Computed values

Crystal & Space group & Case & Method & Surface energy [J/m2] \\
\hline
cubic Ba$_2$RhTaO$_6$ & No. 225 & (2 1 0)-oriented surface & r2SCAN & 1.50 \\